Calculated properties

GeO₂ (space group P6₃/mmc) by HSE06+D3 → calculated VBM–CBM gap 2.7 eV [lab value: GeO2 (rutile, P42/mnm): band gap = 4.6 eV]
Nd2As3Se2 (space group C2/m) by r²SCAN+rVV10 → area-weighted mean surface energy from the Wulff construction 0.69 J/m^2, proportion of the equilibrium particle surface occupied by the dominant facet type 31 %, flatness of the Wulff construction 1.32, elongation of the equilibrium morphology 1.01, degree of sphericity of the equilibrium crystal habit 0.88, formation energy ΔEf for a 5 nm crystallite -1.252 eV atom⁻¹
RbCu₃Te₂ (space group P-3m1) by r²SCAN → net spin moment 0.0 μB/atom
Cs₇LiPt₄Br₈Cl₁₆ (space group Cm) by HSEsol → calculated VBM–CBM gap 2.6 eV
(1 0 0)-oriented rock-salt ZrP surface by the study of adsorption in HSE06+D4 (starting from r²SCAN's structures) → hydrogen adsorption energy E_ads at the HSE06-D4 level 0.36 eV, CO adsorption energy (HSE06+D4) -0.90 eV, difference in adsorption energies (H minus CO) at the HSE06-D4 level 1.26 eV
LaAg₅In (space group Pnma) by r²SCAN → density ρ 9.00 g/cm³, energy above the convex hull of competing phases 3 meV atom⁻¹, cohesive energy 3.20 eV atom⁻¹, density of states at the Fermi level 0.50 per eV per atom
Zn₃AsTe₂ (space group P-3m1) by r²SCAN+rVV10 → bulk modulus B 44 GPa
(10-11)-oriented ThB₂ surface (space group P6/mmm) by r²SCAN → surface energy 1.8 J/m^2